Computed values

| compound | functional | remark | result |
|---|---|---|---|
| one Cl atom on free-standing graphene with a single C vacancy whose 3 rim atoms are replaced by N | r2SCAN+rVV10 | r2SCAN+rVV10 missed the one such barrier measured; bonds of the sheet break open; the atom probably desorbs more easily than it passes | penetration barrier through the sheet from the landing site 5.65 eV |
| single Sc atom on freestanding pristine monolayer GaSe | r2SCAN+rVV10 | not checked against measurements; a trap on the path costs more to leave | penetration barrier through the sheet from the landing site 0.75 eV |
| Ca single atom on a free-standing 1H-TaS2 monolayer with a single O-for-S substitution in the top S layer | r2SCAN+rVV10 on rev-vdW-DF2 geometries | not checked against measurements; noisy, as this method makes the sheet falsely magnetic | energy barrier for penetration through the sheet from above, measured from the landing site 5.66 eV; bottom-to-top penetration barrier (Eb) from the as-landed adsorbed state 5.15 eV |
| one N atom on free-standing graphene with a six-atom hole (one ring) whose 6 rim atoms are replaced by O | RPBE-D3(0) on r2SCAN+rVV10 geometries | r2SCAN+rVV10 missed the one such barrier measured; bonds of the sheet break open; only between two bound sites, not for getting free; leaving the opening costs more; partly strain, at r2SCAN+rVV10's lattice constant | penetration barrier through the sheet from the landing site 0.38 eV; barrier to pass through the sheet from its deepest site 1.49 eV |
| one Sn atom on free-standing monolayer 1H-MoTe2 with one Te vacancy in the upper face | RPBE on r2SCAN+rVV10 geometries | not checked against measurements; assumes that the spin changes freely | energy barrier for penetration through the sheet from above, measured from the landing site 4.26 eV; bottom-to-top penetration barrier (Eb) from the as-landed adsorbed state 1.92 eV |
| Sr single atom + V_Se(top) in free-standing 1T-HfSe2 monolayer | HSE06+rVV10 on r2SCAN+rVV10 geometries | not checked against measurements; may not be converged; assumes that the spin changes freely | energy barrier for penetration through the sheet from above, measured from the landing site 3.30 eV; bottom-to-top penetration barrier (Eb) from the as-landed adsorbed state 2.71 eV |
| single V atom on freestanding 1H-MoTe2 monolayer with an Te divacancy formed by removing the top and bottom Te atoms of one column | r2SCAN+rVV10 | not checked against measurements; leaving the opening costs more | penetration barrier through the sheet from the landing site 0.78 eV |
| one F atom on free-standing graphene with a 55-77 Stone-Wales defect | rev-vdW-DF2 on r2SCAN+rVV10 geometries | r2SCAN+rVV10 missed the one such barrier measured; bonds of the sheet break open; the atom probably desorbs more easily than it passes; partly strain, at r2SCAN+rVV10's lattice constant | penetration barrier through the sheet from the landing site 5.66 eV |
| isolated Pt atom on free-standing monolayer 1H-MoS2 stretched biaxially by 4%, with two closest-spaced S vacancies on opposite faces | rev-vdW-DF2 on r2SCAN+rVV10 geometries | not checked against measurements; may not be converged; leaving the opening costs more | penetration barrier through the sheet from the landing site 0.64 eV |
| lone lead atom on a free-standing one-layer 1T-HfS2 membrane with two S vacancies, one in each face and as near each other as possible | RPBE on r2SCAN+rVV10 geometries | not checked against measurements; assumes that the spin changes freely | penetration barrier through the sheet from the landing site 1.74 eV |
| one Si atom on free-standing graphene with a six-atom hole (one ring) whose 6 rim atoms each carry one F | rev-vdW-DF2 on r2SCAN+rVV10 geometries | r2SCAN+rVV10 missed the one such barrier measured; a trap on the path costs more to leave; leaving the opening costs more; partly strain, at r2SCAN+rVV10's lattice constant | penetration barrier through the sheet from the landing site 0.39 eV |
| one Pb atom on free-standing graphene with a divacancy whose 4 rim atoms are replaced by N and O in turn | rev-vdW-DF2 on r2SCAN+rVV10 geometries | not checked against measurements | penetration barrier through the sheet from the landing site 2.58 eV |
| Mg adatom on free-standing 1H-MoTe2 monolayer with a Mo monovacancy | r2SCAN+rVV10 | not checked against measurements; leaving the opening costs more | penetration barrier through the sheet from the landing site 0.00 eV |
| one Li atom on free-standing pristine graphene, at 2% biaxial tension | HSE06+rVV10 on r2SCAN+rVV10 geometries | not checked against measurements | penetration barrier through the sheet from the landing site 6.64 eV |
| single Mn atom on free-standing graphene with a six-atom vacancy (one ring removed) whose 6 edge atoms are each terminated by one H | rev-vdW-DF2 on r2SCAN+rVV10 geometries | not checked against measurements; the highest hop lies on one face, not in the crossing | penetration barrier through the sheet from the landing site 1.39 eV |
| isolated Cr atom on free-standing monolayer 1H-MoS2 stretched biaxially by 4%, with two closest-spaced S vacancies on opposite faces | r2SCAN+rVV10 | not checked against measurements; assumes that the spin changes freely | penetration barrier through the sheet from the landing site 1.82 eV |
| lone scandium atom on a free-standing one-layer 1T-PtSe2 membrane with two Se vacancies, one in each face and as near each other as possible | RPBE on r2SCAN+rVV10 geometries | not checked against measurements; may not be converged; a trap on the path costs more to leave; leaving the opening costs more | penetration barrier through the sheet from the landing site 0.23 eV |
| lone calcium atom on a free-standing one-layer 1T-PtS2 membrane with two S vacancies, one in each face and as near each other as possible | r2SCAN+rVV10 | not checked against measurements; the empty opening is metastable | penetration barrier through the sheet from the landing site 2.33 eV |
| isolated H atom on unsupported monolayer MoS2 (1H phase) with one upper-surface S vacancy | HSE06-D3(BJ) on r2SCAN+rVV10 geometries | r2SCAN+rVV10 missed the one such barrier measured; partly strain, at r2SCAN+rVV10's lattice constant | penetration barrier from the landing site, approaching from above 2.07 eV; barrier for passage through the layer for an atom arriving from below, measured from where it lands 0.88 eV; energy at the permeation saddle point (free-atom limit taken as zero) -0.71 eV; energy of the penetration transition state referenced to ½ H2 1.55 eV; transition-state energy for passing through, relative to an adatom on the pristine sheet 0.06 eV |